Simulation summary

additional Cl atom in a-Ru$_{72}$B$_{28}$, avg. over cells, w/o ZPE; RPBE on rescaled r²SCAN geometries (remark: not checked against measurements; a most stable site has a host atom moved to another place, and a lower one may have been missed; a site's energy may be too low, if the glass itself settled; a cell of the glass isn't fully settled; a learned potential made the glass); solution energy E$_{sol}$ at the lowest-energy site (per atom, referenced to Cl$_{2}$ gas): 2.25 eV
additional C atom in a-Ru$_{80}$P$_{20}$, one cell, ground-state site, nearest neighbors Ru at 2.06, 2.07, 2.07, 2.11, 2.19 and 2.20 Å, without ZPE correction; RPBE on rescaled r²SCAN geometries (remark: not checked against measurements; a learned potential made the glass); ΔE$_{sol}$ per atom at the most stable site, referenced to diamond: 0.35 eV